Calculated properties

At the r2SCAN meta-GGA level, tetragonal PtPd₆Hf (P4/mmm) shows a permittivity at 633 nm (ε1) of 5.6 and a permittivity at 633 nm (ε2) of 25.
According to r2SCAN+U, trigonal Pt₂CoO₆ (P3̄1m) has a permittivity at 633 nm (ε1) of 5.4 and a permittivity at 633 nm (ε2) of 2.4.
According to r2SCAN meta-GGA, tetragonal RhMgGe₄ (I4/mcm) has a permittivity at 633 nm (ε1) of 3.6 and a permittivity at 633 nm (ε2) of 23.
At the r2SCAN meta-GGA level, hexagonal Ru₃Sc₃SiSb₂ (P6̄2m) shows a permittivity at 633 nm (ε1) of 8.3 and a permittivity at 633 nm (ε2) of 20.
According to r2SCAN meta-GGA, rhombohedral In₃Sr₃Ba (R3̄m) has a permittivity at 633 nm (ε1) of -1.5 and a permittivity at 633 nm (ε2) of 7.7.
At the r2SCAN meta-GGA level, monoclinic Ta₅TiC₆ (C2/m) shows a permittivity at 633 nm (ε1) of -5.5 and a permittivity at 633 nm (ε2) of 8.7.
At the r2SCAN meta-GGA level, CaRh2In (P4/mmm) shows a permittivity at 633 nm (ε1) of -6.2 and a permittivity at 633 nm (ε2) of 16.
According to r2SCAN meta-GGA, fcc hafnium has a permittivity at 633 nm (ε1) of -7.3 and a permittivity at 633 nm (ε2) of 14.
According to r2SCAN meta-GGA, LaMgZnGa2 (I-4m2) has a permittivity at 633 nm (ε1) of 0.06 and a permittivity at 633 nm (ε2) of 22.
At the r2SCAN meta-GGA level, tetragonal Ni₂EuSi₂ (I4/mmm) shows a permittivity at 633 nm (ε1) of -2.6 and a permittivity at 633 nm (ε2) of 8.1.
At the r2SCAN meta-GGA level, orthorhombic PdMgCa (Pnma) shows a permittivity at 633 nm (ε1) of -14 and a permittivity at 633 nm (ε2) of 11.
At the r2SCAN meta-GGA level, CaPdCd (Pnma) shows a permittivity at 633 nm (ε1) of -11 and a permittivity at 633 nm (ε2) of 14.
At the r2SCAN meta-GGA level, tetragonal PtY₄Se₃ (I4/mmm) shows a permittivity at 633 nm (ε1) of 2.2 and a permittivity at 633 nm (ε2) of 7.5.
According to r2SCAN meta-GGA, orthorhombic SnNi₆Sb (Pmm2) has a permittivity at 633 nm (ε1) of -5.6 and a permittivity at 633 nm (ε2) of 14.
At the r2SCAN meta-GGA level, orthorhombic Zn₆PtPd₅ (Immm) shows a permittivity at 633 nm (ε1) of -6.8 and a permittivity at 633 nm (ε2) of 9.2.
According to r2SCAN meta-GGA, NbSb (P213) has a permittivity at 633 nm (ε1) of 7.7 and a permittivity at 633 nm (ε2) of 21.
According to r2SCAN meta-GGA, cubic Zn₂PdSc (Fm3̄m) has a permittivity at 633 nm (ε1) of -8.5 and a permittivity at 633 nm (ε2) of 15.
According to r2SCAN meta-GGA, tetragonal ZnCu₃Zr₈ (P4/mmm) has a permittivity at 633 nm (ε1) of -0.35 and a permittivity at 633 nm (ε2) of 22.
At the r2SCAN meta-GGA level, tetragonal Sn₃AsP₂ (I4/mmm) shows a permittivity at 633 nm (ε1) of 7.4 and a permittivity at 633 nm (ε2) of 47.
At the r2SCAN meta-GGA level, orthorhombic Cu₅Pd₅Ca₂ (Pmmm) shows a permittivity at 633 nm (ε1) of -5.6 and a permittivity at 633 nm (ε2) of 15.
At the r2SCAN meta-GGA level, tetragonal GaZn₄Sc₅ (P4/mmm) shows a permittivity at 633 nm (ε1) of 0.45 and a permittivity at 633 nm (ε2) of 21.
At the r2SCAN meta-GGA level, tetragonal ZnPt₉Sc₂ (P4/mmm) shows a permittivity at 633 nm (ε1) of 13 and a permittivity at 633 nm (ε2) of 25.
At the r2SCAN meta-GGA level, tetragonal Cu₄La₃P₄O₂ (I4/mmm) shows a permittivity at 633 nm (ε1) of 13 and a permittivity at 633 nm (ε2) of 3.9.
At the r2SCAN meta-GGA level, CaIn15Sn4 (P4/mmm) shows a permittivity at 633 nm (ε1) of -40 and a permittivity at 633 nm (ε2) of 22.